[r2SCAN+D4] Sb2As2OSe2S3 (space group P2_1): calculated band gap = 2.1 eV
[hybrid DFT (HSE06)] V8Nb7AsO32 (space group P1): calculated band gap = 2.0 eV
[DFT (r2SCAN)] Na2CsBO3 (space group Pmmn): calculated band gap = 2.3 eV
[hybrid DFT (HSE06)] Al2AuAgO4 (space group R-3m): calculated band gap = 1.5 eV